DFT results

1. decomposition of surface-bound HCHO to surface-bound CH$_2$ and O on Ir(111) with 13.6 coadsorbed F atoms per nm², 1.03 nm² cell: harmonic transition-state theory on optB88-vdW//rev-vdW-DF2 (remark: the same calculation in rev-vdW-DF2 missed its lab check on clean surfaces' barriers; the barrier may be too high, as the path starts above the reactants' lowest state; any barrier to entering the layer is left out) log₁₀ of the reaction probability per gas-surface collision at 300 °C, without blocking by the layer -3.0
2. gaseous VH2⁻, quintet, anion of: vanadium dihydride: ωB97X-D3(BJ) zero-point energy correction 0.186 eV
3. clean CoSi$_2$(111) with the surface stacking sequence Si/Co/Si, C atom (bonded to 3 H and C) of intact adsorbed EtSH, coverage 0.91 per nm²: PBEsol ΔSCF on r2SCAN+rVV10 geometries (remark: its lab check passed, but had no case like this; the hole is probably overscreened in this small cell; a charge-transfer final state, so the main line may lie higher) C 1s BE (vs. E$_F$, one-point calibration to experiment) 285.37 eV
4. polar orthorhombic ZrO$_2$ whose cation sites are 3.12% Y and 3.12% Sc, with 1.56% of the O sites vacant to compensate, stress-free, one quasi-random Zr30YScO63 cell, uniform polarization reversal through the tetragonal structure: HSE06 on r2SCAN+rVV10 geometries (remark: not checked against measurements) energy barrier to polarisation reversal, ΔE$_b$ 31.5 meV per formula unit
5. surface decomposition of SiClN(CH$_3$)$_2$* to SiN(CH$_3$)$_2$* + Cl* on the Si termination of TaSi$_2$(10$\bar{1}$2): harmonic transition-state theory on RPBE//rev-vdW-DF2 log10 of the forward rate constant in s⁻¹ at 200 °C 7.8, log10 of the forward rate constant in s⁻¹ at 300 °C 8.8, log10 of the forward rate constant in s⁻¹ at 400 °C 9.5, log10 k$_b$ (s⁻¹ per site, unit coverages) at 300 °C 4.9
6. acac transfer from adsorbed Al(acac)Cl2 to the Al/Rh-terminated RhAl(110) surface to leave adsorbed AlCl2, acac: acetylacetonate: harmonic transition-state theory on r2SCAN+rVV10//rev-vdW-DF2 (remark: the same calculation in rev-vdW-DF2 missed its lab check on barriers; DFT didn't follow the whole path) log10 of the forward rate constant in s⁻¹ at 200 °C -0.4, log10 of the forward rate constant in s⁻¹ at 300 °C 2.5, log10 of the forward rate constant in s⁻¹ at 400 °C 4.5, log10 k$_b$ (s⁻¹ per site, unit coverages) at 300 °C 8.3, log10 of the reaction probability per gas-surface collision at 300 °C -1.0
7. MgO (space group Fm$\bar{3}$m), PKA on the O sublattice, bonded to 6 Mg, 184-atom cell at 0 K, kicked along [-0.73 -0.14 -1], 37° from pointing at a bonded neighbour, on a line that passes 0.6 Å from the O atom 2.9 Å ahead, one trajectory after a recoil of 27.1 eV: r2SCAN molecular dynamics PKA displacement magnitude Δr(t = 2.49 fs) 0.45 Å, PKA displacement magnitude Δr(t = 3.74 fs) 0.66 Å, PKA displacement magnitude Δr(t = 5.66 fs) 0.97 Å, PKA displacement magnitude Δr(t = 8.45 fs) 1.36 Å, PKA displacement magnitude Δr(t = 12.72 fs) 1.82 Å, PKA displacement magnitude Δr(t = 19.03 fs) 2.38 Å
8. otherwise H-covered Si(110), reaction SiH2CH3* + H* → SiH2* + CH4(g) (elimination from an adsorbed fragment; the group's CH3 leaves with the other site's H) at two bonded surface atoms (Si-SiH2CH3 and Si-H), 1.25 nm² cell: HSE06-D3(BJ)//r2SCAN+rVV10 with a CCSD(T) cluster correction (remark: not checked against measurements; other bonds change too; the path's product lies well above the lowest) reaction energy to the separated products 2.67 eV, E$_{des}$ of the gas-phase product 0.14 eV
9. CH$_2$CHCC on Ru(10$\bar{1}$5): RPBE//rev-vdW-DF2 (remark: the same calculation in rev-vdW-DF2 missed its lab check) E$_f$ (vs. CH$_4$(g), H$_2$(g)) 4.28 eV
10. CaGeHNi (space group P4/nmm), r2SCAN structure: PBEsol + Boltzmann transport with a constant mean free path (remark: not checked against measurements) orbital MR (B ⊥ I, Bλ = 100 T nm, three-axis average) 0.97 %, orbital MR (B ⊥ I, Bλ = 1000 T nm, three-axis average) 38 %, longitudinal orbital magnetoresistance Δρ/ρ at Bℓ = 100 T nm, averaged over three axes 0.17 %, longitudinal orbital magnetoresistance Δρ/ρ at Bℓ = 1000 T nm, averaged over three axes 2.8 %
11. gaseous AlH2Br: PBE0-D3(BJ) molecular dipole moment 1.18 D, HOMO energy level -8.26 eV, calculated frontier orbital energy gap 6.51 eV, ZPE correction to the electronic energy 36.9 kJ/mol, S°(298 K) 265 J/(mol K), harmonic ν̃ of the most intense IR band 767 cm⁻¹
12. amorphous SiO$_2$ with 4.1×10¹⁴ OH/cm², reaction [C2H3O2]* + HfCp2Me2 → Me* + [C2H3O2]Hf(C5H5)2Me (HfCp2Me2 = bis(cyclopentadienyl)dimethylhafnium) at a full inhibitor layer of acetic acid (bound by AcOH + OH* → C2H3O2* + H2O; 3.4 per nm²), 1.45 nm² cell, gas at 10 Pa: transition-state theory on r2SCAN+rVV10 (remark: not checked against measurements; a higher saddle may lie on the way; an unconfirmed saddle; one patch of a glass that a learned potential made; the separated products may be too high; the slab has a lower form; with estimated vibrations) lg(r$_{net}$ / s⁻¹) per site, competing pathways excluded, T = 150 °C -6.7, lg(r$_{net}$ / s⁻¹) per site, competing pathways excluded, T = 250 °C -5.8, lg(r$_{net}$ / s⁻¹) per site, competing pathways excluded, T = 350 °C -5.2
13. HfO$_4$Zr (space group P2$_1$), $\mathrm{P_{Zr}}$, an ordered alloy, with the pure elements as reservoirs: rev-vdW-DF2 with HSE06 band edges (remark: not checked against measurements) E$_{form}$ (E$_F$ at midgap) 6.98 eV, stable charge state q at midgap E$_F$ 1 e
14. fluorine substituting for oxygen in amorphous indium zinc oxide with In:Zn = 1:2, at an O site originally bonded to Zn at 1.95 Å, Zn at 2.03 Å, In at 2.12 Å, In at 2.51 Å: HISS (remark: a learned potential made the glass; not checked against measurements; one site in one model) energy of reaction of ½F$_2$ with the oxygen vacancy of charge 0 to give a filled site of charge +1 (Fermi level at the bottom of the conduction band, negative if energetically favourable) -4.58 eV, energy of reaction of ½F$_2$ with the oxygen vacancy of charge +2 to give a filled site of charge +1 (Fermi level at the bottom of the conduction band, negative if energetically favourable) -4.93 eV
15. single Rh adatom at an A-type step on Rh(111) with Al in every other edge site: transition-state theory on r2SCAN+rVV10 with PBEsol's prefactor (remark: this method missed its lab check on barriers; the slab's magnetism may be an artefact; the added element's arrangement is assumed; the prefactor is assumed, and may be tenfold off) exchange-mediated step-descent rate per path, 25 °C 1.7e+08 s⁻¹, exchange-mediated step-descent rate per path, 100 °C 1.1e+09 s⁻¹, exchange-mediated step-descent rate per path, 250 °C 9.5e+09 s⁻¹, exchange-mediated step-descent rate per path, 400 °C 3.1e+10 s⁻¹
16. O interstitial near the amorphous Al$_2$O$_3$/amorphous InGaZnO$_4$ interface, 1.5 Å into the amorphous InGaZnO4 from interface 1, bonded to 1 O at charge +2, bonded to 1 Al + 1 Ga at charge -2: DFT (r2SCAN) (remark: one site in one model; a metastable level in HSE06; the glass itself may hold the carrier; includes a wider rearrangement of the stack; not converged with the cell's size; the same calculation in HSE06 missed its lab check) ε(+1/0) − E$_{VBM}$, a-InGaZnO$_4$ 0.82 eV